DFT results

Within the Boltzmann equation for a metal (on r2SCAN's electron-phonon coupling, with PBEsol's spin-orbit correction), Zr4AuIn3 intermetallic (space group P4/mmm) (spin-orbit: if heavy) is found to have a phonon-limited electrical resistivity at room temperature (r2SCAN, including any spin-orbit correction) of 36.11 uOhm cm, a ρ_el-ph (T = 300 K, lowest-resistivity direction) of 28.15 uOhm cm, an electrical resistivity anisotropy ratio (max/min) of 2.95, a r2SCAN electron mean free path at room temperature, including any spin-orbit correction of 4.4 nm, a r2SCAN Drude scattering time τ of electrons at room temperature, including any SOC correction of 9.6 fs and a line resistivity at 8 nm linewidth and 300 K (square cross-section, r2SCAN with any spin-orbit coupling correction) of 36.6 uOhm cm. Within phonons alone in r2SCAN, at 300 K, the yttrium palladium germanide Y2PdGe (space group Amm2) (spin-orbit: if heavy) is found to have a phonon-limited electrical resistivity at room temperature (r2SCAN, including any spin-orbit correction) of 41.06 uOhm cm and a r2SCAN electron mean free path at room temperature, including any spin-orbit correction of 6.7 nm. ZnIn (space group Cmcm) (spin-orbit: if heavy) was studied in phonons alone in r2SCAN, at 300 K, where its phonon-limited electrical resistivity at room temperature (r2SCAN, including any spin-orbit correction) equals 10.31 uOhm cm and its r2SCAN electron mean free path at room temperature, including any spin-orbit correction equals 9.5 nm. rocksalt YS (spin-orbit: if heavy) was studied in phonons alone in r2SCAN, at 300 K, where its phonon-limited electrical resistivity at room temperature (r2SCAN, including any spin-orbit correction) equals 23.49 uOhm cm and its r2SCAN electron mean free path at room temperature, including any spin-orbit correction equals 4.3 nm.